DFT results

Calculations on Cl substituting for Al at the Σ5 (310)[001] symmetric tilt grain boundary in NiAl with the CsCl structure (substituting on the most compressed Al site, one solute atom per 0.78 nm²) with DFT (r2SCAN) (remark: not checked against measurements) yield an E_seg relative to a substitutional site in bulk NiAl (negative if bound) of -0.16 eV.